DFT results

1. orthorhombic MgZnO<sub>2</sub> [Pna2<sub>1</sub>]: MACE-MPA-0 (machine-learned potential) configurational energy (Pm ordering taken as zero) -2.167 meV atom⁻¹
2. triclinic Si<sub>6</sub>CSn<sub>4</sub>Ge [P1], -0.5% biaxial strain in the (010) plane: DFT (r2SCAN) d<sub>max</sub> from Sn to its first coordination shell 2.646 angstrom, strain component in the direction normal to (010) 0.246 %
3. monoclinic NaHgSe [C2/m]: DFT-PBEsol bulk elastic modulus 14 GPa
4. trigonal InSnO<sub>3</sub> [P-31m]: LAK formation energy from the elements -1.74 eV per atom